Calculated properties

- γ-SrRh2As2, r2SCAN-relaxed structure: r²SCAN with spin–orbit coupling + Boltzmann transport with a constant mean free path (remark: the same calculation in r2SCAN missed its lab check; the mean Hall coefficient's sign depends on the scattering that is assumed) ordinary weak-field Hall coefficient at 295 K (negative if electron-like) (field along a) 0.662 ×10⁻¹⁰ m³/C, ordinary weak-field Hall coefficient at 295 K (negative if electron-like) (field along c) -1.66 ×10⁻¹⁰ m³/C, ordinary weak-field Hall coefficient at 295 K (negative if electron-like) (averaged over directions) -0.111 ×10⁻¹⁰ m³/C
- a-In–Ga–Zn–O with cation ratio In:Ga:Zn = 1:3:6, O atom (bonded to 1 In, 1 Ga and 2 Zn; 3.84 Å from the defect) at interstitial H (charge -1; as a hydroxyl; nearest metals Zn at 2.5 Å, Zn at 2.6 Å, Zn at 2.7 Å, Ga at 2.8 Å and Ga at 2.8 Å): HSE06 on r²SCAN geometries (remark: such values missed their lab check; a learned potential made the glass; metals trap two of the electrons, and in HSE06 such forms are almost never as stable as charge +1; the sign means little, as η is near 1) quadrupole coupling C_Q of ¹⁷O -3.65 MHz
- bilayer of a-HfO2 on top of a-SiO2, Hf atom (bonded to 6 O at 1.92 to 2.63 Å; 1.7 Å into the amorphous HfO2 from the interface) in a stack: r²SCAN ΔSCF on HSE06 geometries (remark: atoms' shifts narrowly missed their lab check; one small model of the interface; the frozen core made Hf's shifts 21% too large in test molecules) core-level Hf 4f binding-energy shift (relative to the mean line inside the amorphous HfO2) 0.17 eV
- NO on an amorphous HfO2 film surface with [OH] = 6.7 nm⁻², undissociated, 0.84 molecules/nm²: r²SCAN+rVV10 (remark: one small patch, and a learned potential made the glass) shortest bond from adsorbate N to surface Hf 2.65 Å, largest change in N-O bond length on adsorption -0.001 Å